Computed values

HSE gives TlSrF3 in Pm-3m (in the unit cell of TlYbF3) a photon energy at which the absorption coefficient reaches 10 μm⁻¹ of 5.821 eV, a reflectance at 589 nm of 6.436 %, an index of refraction at 589 nm of 1.680, an extinction coefficient κ (λ = 589 nm) of 0.000, an index of refraction at 193 nm of 2.185 and an extinction coefficient κ (λ = 193 nm) of 0.334.

PBE0-1/3 predicts that Ir8Te5S7 in P1 (+2.4% biaxial strain in the (001) plane) has a photon energy at which the absorption coefficient reaches 10 μm⁻¹ of 2.119 eV, a reflectance at 589 nm of 44.29 %, an index of refraction at 589 nm of 4.940, an extinction coefficient κ (λ = 589 nm) of 0.431, an index of refraction at 193 nm of 2.059 and an extinction coefficient κ (λ = 193 nm) of 2.258.

Experiment gives unstrained MnMoO4 (C2/m) a refractive index of 2.11 (mean index, strongly birefringent). HSE predicts that MnMoO4 in P4/nbm (in the unit cell of CaMoO4) has a photon energy at which the absorption coefficient reaches 10 μm⁻¹ of 4.202 eV, a reflectance at 589 nm of 14.92 %, an index of refraction at 589 nm of 2.259, an extinction coefficient κ (λ = 589 nm) of 0.000, an index of refraction at 193 nm of 2.410 and an extinction coefficient κ (λ = 193 nm) of 1.349.

DD-r2SCANH gives LuGaCl6 in C2 a photon energy at which the absorption coefficient reaches 10 μm⁻¹ of 6.960 eV, a reflectance at 589 nm of 7.225 %, an index of refraction at 589 nm of 1.735, an extinction coefficient κ (λ = 589 nm) of 0.000, an index of refraction at 193 nm of 2.019 and an extinction coefficient κ (λ = 193 nm) of 0.000.

DD-r2SCANH gives LaMoN3 in Ama2 (in the unit cell of YMoN3) a photon energy at which the absorption coefficient reaches 10 μm⁻¹ of 2.983 eV, a reflectance at 589 nm of 25.69 %, an index of refraction at 589 nm of 3.056, an extinction coefficient κ (λ = 589 nm) of 0.001, an index of refraction at 193 nm of 2.396 and an extinction coefficient κ (λ = 193 nm) of 1.652.

r²SCAN gives Ruddlesden-Popper Ba2SnO4 in I4/mmm (at 3 GPa) a photon energy at which the absorption coefficient reaches 10 μm⁻¹ of 4.769 eV, a reflectance at 589 nm of 11.78 %, an index of refraction at 589 nm of 2.045, an extinction coefficient κ (λ = 589 nm) of 0.000, an index of refraction at 193 nm of 2.446 and an extinction coefficient κ (λ = 193 nm) of 0.618.

GGA-PBEsol predicts that CaSF6 in C2/m has a photon energy at which the absorption coefficient reaches 10 μm⁻¹ of 4.078 eV, a reflectance at 589 nm of 7.976 %, an index of refraction at 589 nm of 1.787, an extinction coefficient κ (λ = 589 nm) of 0.000, an index of refraction at 193 nm of 1.990 and an extinction coefficient κ (λ = 193 nm) of 0.185.

HSE predicts that orthorhombic MgSiN2 in Pna21 (4 GPa) has a photon energy at which the absorption coefficient reaches 10 μm⁻¹ of 6.906 eV, a reflectance at 589 nm of 10.41 %, an index of refraction at 589 nm of 1.952, an extinction coefficient κ (λ = 589 nm) of 0.000, an index of refraction at 193 nm of 2.473 and an extinction coefficient κ (λ = 193 nm) of 0.032.

HSE predicts that Cu2SO3 in P21/c ((010) plane strained biaxially by +1.6%) has a photon energy at which the absorption coefficient reaches 10 μm⁻¹ of 3.827 eV, a reflectance at 589 nm of 13.35 %, an index of refraction at 589 nm of 2.152, an extinction coefficient κ (λ = 589 nm) of 0.000, an index of refraction at 193 nm of 1.948 and an extinction coefficient κ (λ = 193 nm) of 0.920.

SCAN predicts that LuSeH in P-6m2 has a photon energy at which the absorption coefficient reaches 10 μm⁻¹ of 3.327 eV, a reflectance at 589 nm of 28.35 %, an index of refraction at 589 nm of 3.278, an extinction coefficient κ (λ = 589 nm) of 0.030, an index of refraction at 193 nm of 2.236 and an extinction coefficient κ (λ = 193 nm) of 2.410.

DSH predicts that MgVO3 in Cmcm has a photon energy at which the absorption coefficient reaches 10 μm⁻¹ of 7.580 eV, a reflectance at 589 nm of 5.446 %, an index of refraction at 589 nm of 1.609, an extinction coefficient κ (λ = 589 nm) of 0.000, an index of refraction at 193 nm of 1.759 and an extinction coefficient κ (λ = 193 nm) of 0.000.

HSE gives titanite-type CaGe2O5 in C2/c (8 GPa) a photon energy at which the absorption coefficient reaches 10 μm⁻¹ of 6.346 eV, a reflectance at 589 nm of 8.428 %, an index of refraction at 589 nm of 1.818, an extinction coefficient κ (λ = 589 nm) of 0.000, an index of refraction at 193 nm of 2.118 and an extinction coefficient κ (λ = 193 nm) of 0.159.

OFR2 predicts that Te2O3F2 in P-1 has a photon energy at which the absorption coefficient reaches 10 μm⁻¹ of 3.751 eV, a reflectance at 589 nm of 15.36 %, an index of refraction at 589 nm of 2.289, an extinction coefficient κ (λ = 589 nm) of 0.000, an index of refraction at 193 nm of 2.117 and an extinction coefficient κ (λ = 193 nm) of 1.190.

DD-RSH-CAM gives BaTaSbO6 in P312 a photon energy at which the absorption coefficient reaches 10 μm⁻¹ of 7.085 eV, a reflectance at 589 nm of 7.914 %, an index of refraction at 589 nm of 1.783, an extinction coefficient κ (λ = 589 nm) of 0.000, an index of refraction at 193 nm of 2.122 and an extinction coefficient κ (λ = 193 nm) of 0.012.

GGA-PBEsol predicts that AgZn2GaO4 in Aem2 (remark: doubtful: it relaxed to a cell whose proportions differ from the given one's by over 8%) has a photon energy at which the absorption coefficient reaches 10 μm⁻¹ of 2.295 eV, a reflectance at 589 nm of 14.96 %, an index of refraction at 589 nm of 2.157, an extinction coefficient κ (λ = 589 nm) of 0.423, an index of refraction at 193 nm of 2.083 and an extinction coefficient κ (λ = 193 nm) of 0.736.

SOGGA predicts that MgCu2GeSe4 in I-4 has a photon energy at which the absorption coefficient reaches 10 μm⁻¹ of 1.220 eV, a reflectance at 589 nm of 25.72 %, an index of refraction at 589 nm of 2.750, an extinction coefficient κ (λ = 589 nm) of 0.863, an index of refraction at 193 nm of 2.140 and an extinction coefficient κ (λ = 193 nm) of 2.181.

r²SCAN gives BaCaAl4O8 in Pm ((100) plane strained biaxially by -0.75%) a photon energy at which the absorption coefficient reaches 10 μm⁻¹ of 5.825 eV, a reflectance at 589 nm of 8.409 %, an index of refraction at 589 nm of 1.817, an extinction coefficient κ (λ = 589 nm) of 0.000, an index of refraction at 193 nm of 2.131 and an extinction coefficient κ (λ = 193 nm) of 0.267.

r2SCAN+D3(BJ) predicts that H8TiN2F6 in P-3m1 (1 GPa) has a photon energy at which the absorption coefficient reaches 10 μm⁻¹ of 5.598 eV, a reflectance at 589 nm of 5.483 %, an index of refraction at 589 nm of 1.611, an extinction coefficient κ (λ = 589 nm) of 0.000, an index of refraction at 193 nm of 1.438 and an extinction coefficient κ (λ = 193 nm) of 1.171.

r²SCAN predicts that MgZnGa2Al2O8 in Imm2 ((001) plane strained biaxially by -0.5%) has a photon energy at which the absorption coefficient reaches 10 μm⁻¹ of 5.391 eV, a reflectance at 589 nm of 8.464 %, an index of refraction at 589 nm of 1.821, an extinction coefficient κ (λ = 589 nm) of 0.000, an index of refraction at 193 nm of 2.039 and an extinction coefficient κ (λ = 193 nm) of 0.269.

RS-DDH gives FrKAlAgCl6 in F-43m a photon energy at which the absorption coefficient reaches 10 μm⁻¹ of 7.349 eV, a reflectance at 589 nm of 6.947 %, an index of refraction at 589 nm of 1.716, an extinction coefficient κ (λ = 589 nm) of 0.000, an index of refraction at 193 nm of 1.962 and an extinction coefficient κ (λ = 193 nm) of 0.098.

LAK gives Ga3Al2P4Sb in R3m (-2.25% biaxial strain in the (11-20) plane) a photon energy at which the absorption coefficient reaches 10 μm⁻¹ of 2.843 eV, a reflectance at 589 nm of 28.79 %, an index of refraction at 589 nm of 3.315, an extinction coefficient κ (λ = 589 nm) of 0.038, an index of refraction at 193 nm of 1.666 and an extinction coefficient κ (λ = 193 nm) of 2.762.

HSE gives chalcopyrite MgSiP2 in I-42d (+1% uniaxial deformation along [100]) a photon energy at which the absorption coefficient reaches 10 μm⁻¹ of 3.538 eV, a reflectance at 589 nm of 23.94 %, an index of refraction at 589 nm of 2.916, an extinction coefficient κ (λ = 589 nm) of 0.000, an index of refraction at 193 nm of 2.255 and an extinction coefficient κ (λ = 193 nm) of 2.631.

GGA-PBEsol gives Ca3CdZn2N2As2 in Pm a photon energy at which the absorption coefficient reaches 10 μm⁻¹ of 1.764 eV, a reflectance at 589 nm of 39.89 %, an index of refraction at 589 nm of 4.244, an extinction coefficient κ (λ = 589 nm) of 0.862, an index of refraction at 193 nm of 1.332 and an extinction coefficient κ (λ = 193 nm) of 1.845.

HSE predicts that CaTiPb2O6 in F-43m has a photon energy at which the absorption coefficient reaches 10 μm⁻¹ of 4.655 eV, a reflectance at 589 nm of 15.32 %, an index of refraction at 589 nm of 2.286, an extinction coefficient κ (λ = 589 nm) of 0.000, an index of refraction at 193 nm of 2.062 and an extinction coefficient κ (λ = 193 nm) of 1.801.